Q: What does DFT (PBEsol) give for Y2SbO2 (space group No. 139)?
A: The mass density is 5.779 g/cm3, the avg. NN distance rNN is 2.455 Å, the lattice constant a is 3.808 Å, the unit-cell parameter c is 13.14 Å and the avg. NN distance at the Y site (4 neighbors) is 2.203 Å.